Computed values

SevenNet-l3i5 (machine-learned potential) predicts that Co3Ni2Pd (space group P-3m1) has a formation enthalpy of 0.01 eV atom⁻¹.

DFT-PBEsol gives PbSeTe4Zn4 (space group R3m) a formation enthalpy of -0.35 eV atom⁻¹.

DFT-r2SCAN gives EuSrSe2 (space group P4/mmm) (remark: doubtful: it includes the strain energy of another functional's geometry) a formation enthalpy of -2.36 eV atom⁻¹.

DFT-r2SCAN predicts that AuSn3Zr5 (space group P6_3/mcm) has a formation enthalpy of -0.66 eV atom⁻¹.

PBE+U predicts that CaCr2O7Sr2 (space group Cmcm) has a formation enthalpy of -2.69 eV atom⁻¹.

PET-MAD-S 1.6 (machine-learned potential) gives Ge2InGaTe5 (space group P3m1) (remark: doubtful: it includes the strain energy of another functional's geometry) a formation enthalpy of -0.18 eV atom⁻¹.

rev-vdW-DF2 gives GeMnSSe (space group Pmn2_1) a formation enthalpy of -0.32 eV atom⁻¹.

DFT-PBE predicts that Ca2FeSi3 (space group P6/mmm) has a formation enthalpy of 0.50 eV atom⁻¹.

rev-vdW-DF2 predicts that PbZrNAs (space group P3m1) has a formation enthalpy of -0.52 eV atom⁻¹.

DFT-r2SCAN predicts that Hg3PbTe4 (space group Cm) (remark: doubtful: it includes the strain energy of another functional's geometry) has a formation enthalpy of -0.20 eV atom⁻¹.

PET-OMat-S (machine-learned potential) predicts that CoNi3 (space group Cmmm) has a formation enthalpy of 0.01 eV atom⁻¹.

DFT-PBEsol gives Cu4Ga3InO8 (space group P-3m1) a formation enthalpy of -1.31 eV atom⁻¹.

MACE-MPA-0 (machine-learned potential) gives AuLaO2 (space group R-3m) a formation enthalpy of -2.35 eV atom⁻¹.

DFT-PBEsol predicts that HfZr3O8 (space group Amm2) has a formation enthalpy of -3.53 eV atom⁻¹.

PBE+U predicts that Co2Cs2O7Sb2 (space group C2/m) has a formation enthalpy of -1.66 eV atom⁻¹.

DFT-PBE predicts that CN5Nb3Zr3 (space group Cm) (remark: doubtful: it includes the strain energy of another functional's geometry) has a formation enthalpy of -1.26 eV atom⁻¹.